Computed values

m-ZrO2, lithium interstitial, dopant-favourable growth limit, μ_Li − μ_Li(elemental) = -0.55 eV by r2SCAN with HSE06 band edges (remark: a lower state may be missing; not checked against measurements) -> formation energy with Fermi level at valence band top (charge +1) -3.31 eV, formation energy with Fermi level in mid gap -0.71 eV
CuAu-ordered GaAlAs2 (P-4m2), iridium substitutional on aluminum, alloy with ordered site occupancies, growth conditions best suited to forming the defect, μ_Ir − μ_Ir(elemental) = -1.11 eV, μ_Al − μ_Al(elemental) = -0.96 eV by r2SCAN with HSE06 band edges (remark: a lower state may be missing; not checked against measurements) -> formation energy with Fermi level at valence band top (charge +1) 2.30 eV, formation energy with Fermi level at valence band top (charge 0) 3.07 eV, formation energy with Fermi level in mid gap 3.07 eV
cubic GaAs, boron substitutional on arsenic, at the chemical-potential limit giving the lowest formation energy, Δμ(B) = -0.09 eV, Δμ(As) = -0.9 eV (elemental references) by r2SCAN with HSE06 band edges + a hydrogenic model with r2SCAN's band mass (remark: not checked against measurements) -> formation energy with Fermi level at valence band top (charge 0) 2.73 eV, formation energy with Fermi level at valence band top (charge -1) 2.76 eV
3C-SiC (F-43m), Nb on C's site, in the growth that favours it most, with chemical potentials relative to the elements of -1.08 eV for Nb and -0.33 eV for C by r2SCAN with HSE06 band edges + a hydrogenic model with r2SCAN's band mass (remark: not converged with the cell's size; not checked against measurements) -> formation energy with Fermi level at valence band top (charge 0) 9.41 eV
beta-MoSi2 (P6222), interstitial Ni, in the growth that favours it most, with chemical potentials relative to the elements of -0.6 eV for Ni by r2SCAN with HSE06 band edges (remark: an unsure finite-size correction; a lower state may be missing; not checked against measurements) -> formation energy with Fermi level at valence band top (charge 0) 2.47 eV, formation energy with Fermi level at valence band top (charge -2) 3.77 eV, formation energy with Fermi level in mid gap 2.47 eV
ferroelectric orthorhombic HfO2, sodium interstitial, dopant-favourable growth limit, μ_Na − μ_Na(elemental) = -0.05 eV by r2SCAN with HSE06 band edges (remark: a lower state may be missing; not checked against measurements) -> formation energy with Fermi level at valence band top (charge +1) -0.57 eV, formation energy with Fermi level in mid gap 2.47 eV
cubic GaSb, tin substitutional on antimony, at the chemical-potential limit giving the lowest formation energy, Δμ(Sn) = 0 eV, Δμ(Sb) = -0.42 eV (elemental references) by r2SCAN+rVV10 with HSE06 band edges (remark: an unsure finite-size correction; not checked against measurements) -> formation energy with Fermi level at valence band top (charge -1) 0.57 eV, formation energy with Fermi level in mid gap 0.13 eV
cubic Y2O3 (Ia-3), F on O's site, in the growth that favours it most, with chemical potentials relative to the elements of -6.18 eV for F and -6.46 eV for O by r2SCAN with HSE06 band edges (remark: not checked against measurements) -> formation energy with Fermi level at valence band top (charge +1) -4.23 eV, formation energy with Fermi level at valence band top (charge -1) 6.38 eV, formation energy with Fermi level in mid gap -1.40 eV
B4 ZnO, fluorine interstitial, dopant-favourable growth limit, μ_F − μ_F(elemental) = -2.81 eV by r2SCAN with HSE06 band edges (remark: a lower state may be missing; not checked against measurements) -> formation energy with Fermi level at valence band top (charge +1) 3.34 eV, formation energy with Fermi level at valence band top (charge -1) 3.90 eV, formation energy with Fermi level in mid gap 2.63 eV
rutile TiO2 (P42/mnm), interstitial Mn, with the pure elements as reservoirs by HSE06 (remark: a lower state may be missing; an unsure finite-size correction; a hybrid suits this metal reservoir poorly; not checked against measurements) -> formation energy with Fermi level at valence band top (charge +7) -10.86 eV
HfZrO4 (P21), magnesium substitutional on hafnium, alloy with ordered site occupancies, growth conditions best suited to forming the defect, μ_Mg − μ_Mg(elemental) = -4.85 eV, μ_Hf − μ_Hf(elemental) = -9.21 eV by r2SCAN with HSE06 band edges (remark: not checked against measurements) -> formation energy with Fermi level at valence band top (charge +2) 2.32 eV, formation energy with Fermi level at valence band top (charge +1) 2.87 eV, formation energy with Fermi level at valence band top (charge 0) 3.02 eV, formation energy with Fermi level at valence band top (charge -1) 4.41 eV, formation energy with Fermi level at valence band top (charge -2) 5.55 eV, formation energy with Fermi level in mid gap -0.15 eV
ScAl7N8 (Cm), phosphorus interstitial, chemically ordered alloy, growth conditions giving the lowest formation energy, Δμ(P) = -0.12 eV with respect to elemental P by r2SCAN with HSE06 band edges (remark: a lower state may be missing; the guest may have taken a host atom's site; the host itself is unstable; the chemical potentials are unsure; not checked against measurements) -> formation energy with Fermi level at valence band top (charge -3) 19.68 eV
2H-WS2, silicon interstitial, dopant-favourable growth limit, μ_Si − μ_Si(elemental) = -0.17 eV by r2SCAN+rVV10 with HSE06 band edges (remark: a lower state may be missing; not checked against measurements) -> formation energy with Fermi level at valence band top (charge +2) 2.64 eV, formation energy with Fermi level at valence band top (charge +1) 3.48 eV, formation energy with Fermi level at valence band top (charge -1) 5.79 eV, formation energy with Fermi level at valence band top (charge -2) 6.63 eV
periclase (MgO), phosphorus substitutional on oxygen, each chemical potential set to the energy per atom of the pure element by HSE06 (remark: an unsure finite-size correction; not checked against measurements) -> formation energy with Fermi level at valence band top (charge +5) 0.39 eV
zinc blende InP (F-43m), rhodium substitutional on indium, at the chemical-potential limit giving the lowest formation energy, Δμ(Rh) = -1.11 eV, Δμ(In) = -0.14 eV (elemental references) by r2SCAN+rVV10 with HSE06 band edges (remark: not checked against measurements) -> formation energy with Fermi level at valence band top (charge +2) 1.97 eV, formation energy with Fermi level at valence band top (charge +1) 2.17 eV, formation energy with Fermi level at valence band top (charge 0) 2.83 eV, formation energy with Fermi level at valence band top (charge -1) 3.77 eV, formation energy with Fermi level at valence band top (charge -2) 5.27 eV, formation energy with Fermi level at valence band top (charge -3) 7.38 eV
2H-WSe2 (P63/mmc), platinum interstitial, dopant-favourable growth limit, μ_Pt − μ_Pt(elemental) = -0.19 eV by r2SCAN+rVV10 with HSE06 band edges (remark: a lower state may be missing; the defect may not keep this charge in a larger cell; not checked against measurements) -> formation energy with Fermi level at valence band top (charge +2) 2.82 eV, formation energy with Fermi level at valence band top (charge +1) 2.58 eV
bixbyite In2O3, manganese substitutional on indium, Wyckoff position 24d, 6-fold coordinated by O, mean distance 2.19 Å, chemical potentials at the lowest formation energy: Δμ(Mn) = -2.98 eV, Δμ(In) = -2.22 eV (referenced to the elements) by r2SCAN with HSE06 band edges (remark: not converged with the cell's size; the defect may not keep this charge in a larger cell; not checked against measurements) -> formation energy with Fermi level at valence band top (charge +3) -2.12 eV
alpha-Si3N4 (P31c), Li on Si's site, on the 6c site with 4 N neighbours at a mean 1.74 Å, in the growth that favours it most, with chemical potentials relative to the elements of -1.62 eV for Li and -1.6 eV for Si by r2SCAN with HSE06 band edges (remark: not checked against measurements) -> formation energy with Fermi level at valence band top (charge +3) 6.47 eV, formation energy with Fermi level at valence band top (charge +2) 6.56 eV, formation energy with Fermi level at valence band top (charge 0) 6.95 eV, formation energy with Fermi level at valence band top (charge -1) 8.10 eV
α-Al2O3 (R-3c), cerium substitutional on aluminum, growth conditions Δμ_Ce = 0 eV and Δμ_Al = 0 eV, measured from the elemental solids or gases by r2SCAN with HSE06 band edges (remark: the defect may not keep this charge in a larger cell; not checked against measurements) -> formation energy with Fermi level at valence band top (charge +2) -0.68 eV
Si2ON2 (Cmc21), Y on Si's site, in the growth that favours it most, with chemical potentials relative to the elements of -4.18 eV for Y and -1.6 eV for Si by r2SCAN with HSE06 band edges (remark: not converged with the cell's size; not checked against measurements) -> formation energy with Fermi level at valence band top (charge +2) 5.32 eV, formation energy with Fermi level at valence band top (charge +1) 5.86 eV, formation energy with Fermi level at valence band top (charge -1) 7.13 eV, formation energy with Fermi level in mid gap 3.83 eV
alpha-Ga2O3 (R-3c), magnesium interstitial, dopant-favourable growth limit, μ_Mg − μ_Mg(elemental) = -3.07 eV by r2SCAN with HSE06 band edges (remark: a lower state may be missing; not checked against measurements) -> formation energy with Fermi level at valence band top (charge +2) -3.81 eV, formation energy with Fermi level in mid gap 0.82 eV
alpha-GeTe (R3m), sodium interstitial, dopant-favourable growth limit, μ_Na − μ_Na(elemental) = -1.84 eV by r2SCAN+rVV10 with HSE06 band edges (remark: a lower state may be missing; not checked against measurements) -> formation energy with Fermi level at valence band top (charge +1) 1.77 eV, formation energy with Fermi level in mid gap 2.13 eV
BN (F-43m), lanthanum substitutional on boron, at the chemical-potential limit giving the lowest formation energy, Δμ(La) = -2.55 eV, Δμ(B) = -1.6 eV (elemental references) by r2SCAN with HSE06 band edges (remark: not converged with the cell's size; not checked against measurements) -> formation energy with Fermi level at valence band top (charge +1) 13.85 eV, formation energy with Fermi level at valence band top (charge 0) 15.09 eV, formation energy with Fermi level in mid gap 15.09 eV
cassiterite (SnO2), boron interstitial, dopant-favourable growth limit, μ_B − μ_B(elemental) = -2.24 eV by r2SCAN with HSE06 band edges (remark: a lower state may be missing; an unsure finite-size correction; not checked against measurements) -> formation energy with Fermi level at valence band top (charge +3) -6.00 eV, formation energy with Fermi level in mid gap -1.72 eV
tetragonal BaTiO3, carbon substitutional on oxygen, Wyckoff position 2c, coordinated by 2 Ti at an average distance of 1.99 Å, most favourable growth conditions, Δμ_C = 0 eV and Δμ_O = -4.55 eV relative to the elemental phases by r2SCAN with HSE06 band edges (remark: the perfect host is probably unstable at 0 K; not checked against measurements) -> formation energy with Fermi level at valence band top (charge +4) -6.15 eV, formation energy with Fermi level at valence band top (charge +3) -3.25 eV, formation energy with Fermi level at valence band top (charge +2) -1.27 eV, formation energy with Fermi level at valence band top (charge +1) 1.08 eV, formation energy with Fermi level at valence band top (charge 0) 3.33 eV, formation energy with Fermi level at valence band top (charge -1) 5.78 eV
MgAl2O4 spinel (Fd-3m), Cu on Al's site, in the growth that favours it most, with chemical potentials relative to the elements of -0.47 eV for Cu and -6.77 eV for Al by r2SCAN with HSE06 band edges (remark: not checked against measurements) -> formation energy with Fermi level at valence band top (charge +2) -1.05 eV, formation energy with Fermi level at valence band top (charge +1) -0.56 eV, formation energy with Fermi level at valence band top (charge 0) 0.63 eV, formation energy with Fermi level at valence band top (charge -1) 4.09 eV, formation energy with Fermi level at valence band top (charge -2) 9.64 eV, formation energy with Fermi level in mid gap 0.50 eV
wurtzite CdS (P63mc), tungsten substitutional on cadmium, at the chemical-potential limit giving the lowest formation energy, Δμ(W) = 0 eV, Δμ(Cd) = -0.2 eV (elemental references) by r2SCAN+rVV10 with HSE06 band edges (remark: an unsure finite-size correction; not checked against measurements) -> formation energy with Fermi level at valence band top (charge +3) -0.18 eV
zinc-blende GeSi (F-43m), Ga on Si's site, in the growth that favours it most, with chemical potentials relative to the elements of 0 eV for Ga and 0 eV for Si by r2SCAN with HSE06 band edges + a hydrogenic model with r2SCAN's band mass (remark: not checked against measurements) -> formation energy with Fermi level at valence band top (charge 0) 0.53 eV
cuprite Cu2O, platinum substitutional on copper, at the chemical-potential limit giving the lowest formation energy, Δμ(Pt) = -0.71 eV, Δμ(Cu) = 0 eV (elemental references) by r2SCAN with HSE06 band edges (remark: not converged with the cell's size; not checked against measurements) -> formation energy with Fermi level at valence band top (charge +1) 0.85 eV
zinc-blende InAs (F-43m), interstitial B, in the growth that favours it most, with chemical potentials relative to the elements of -0.12 eV for B by r2SCAN+rVV10 with HSE06 band edges (remark: a lower state may be missing; not checked against measurements) -> formation energy with Fermi level at valence band top (charge +3) 3.13 eV, formation energy with Fermi level at valence band top (charge +2) 3.36 eV, formation energy with Fermi level at valence band top (charge +1) 3.23 eV, formation energy with Fermi level in mid gap 3.44 eV
alpha-quartz GeO2 (P3121), sodium interstitial, dopant-favourable growth limit, μ_Na − μ_Na(elemental) = -2.09 eV by r2SCAN with HSE06 band edges (remark: a lower state may be missing; not checked against measurements) -> formation energy with Fermi level at valence band top (charge +1) -3.23 eV, formation energy with Fermi level in mid gap -0.49 eV
wurtzite BeO (P63mc), Si on O's site, in the growth that favours it most, with chemical potentials relative to the elements of 0 eV for Si and -5.95 eV for O by r2SCAN with HSE06 band edges (remark: not converged with the cell's size; an unsure finite-size correction; not checked against measurements) -> formation energy with Fermi level at valence band top (charge +6) -11.87 eV